Computed values

With r2SCAN, we obtain for NiY6Ge2 (No. 189) (-2% (10-10) biaxial strain) a calculated VBM–CBM gap of 0.0 eV.
Calculations on RuTaK2O6 (No. 225) with HSE06 (remark: not the ground state; doubtful) yield a calculated VBM–CBM gap of 1.0 eV.
With HSE12, we obtain for Rh2Pt4In7Sn (Pm) (+0.8% uniaxial strain along [100]) a calculated VBM–CBM gap of 0.0 eV.
With HSE06, we obtain for PtSeO4 (No. 63) (2.5 GPa) a calculated VBM–CBM gap of 1.7 eV.